First-principles data

Al-for-Ni substitution at the Σ5 (210)[001] STGB of fluorite NiSi2, substituting for Ni on the boundary plane, one solute atom per 1.30 nm² by DFT (r2SCAN) (remark: not checked against measurements) → segregation energy E_seg (zero: solute substituting in bulk NiSi2, negative: bound) -1.32 eV
Ni substituting for Si at the coincidence interface of Si-terminated NiSi2(111) with Ta-terminated WC-type TaN(0001), substituting on the most compressed Si site, one antisite atom per 0.88 nm², matched at 7:12 surface cells, rotated by 10.9°, TaN strained by -1% and -1% by DFT (r2SCAN) (remark: not checked against measurements; an idealized interface, with no sites tried inside the TaN; the antisite atom relaxes over 1 Å off that site) → segregation energy E_seg (zero: solute substituting in bulk NiSi2, negative: bound) 0.46 eV
Ni substituting for Si at the metastable form of the coincidence interface of Si-terminated NiSi2(111) with N-terminated TiN(111), one antisite atom per 0.88 nm², matched at 7:12 surface cells, rotated by 10.9°, TiN strained by -2.8% and -2.8% by RPBE (remark: not checked against measurements; an idealized interface, with no sites tried inside the TiN; the clean interface may be only metastable) → solute binding energy at the most stable site relative to a substitutional site in bulk NiSi2, negative if bound 0.31 eV